DFT results

reaction Ni(iPr-amd)2* → Ni(iPr-amd)* + iPr-amd* on Al/Ni-terminated NiAl(110), iPr-amd: N,N'-diisopropylacetamidinate
functional: rev-vdW-DF2
breaking Ni-N bond distance at the TS: 2.82 Å
magnitude of the TS imaginary frequency with the slab atoms held fixed: 56 cm-1
q_ads(TS), net Bader charge: -1.46 e
zero-point energy correction to the forward activation energy: -0.03 eV

reaction Ni(iPr-amd)* → Ni* + iPr-amd* on Ni/Si-terminated NiSi(010) (axes b < a < c), iPr-amd: N,N'-diisopropylacetamidinate
functional: rev-vdW-DF2
breaking Ni-N bond distance at the TS: 3.81 Å
magnitude of the TS imaginary frequency with the slab atoms held fixed: 46 cm-1
q_ads(TS), net Bader charge: -1.11 e
zero-point energy correction to the forward activation energy: -0.03 eV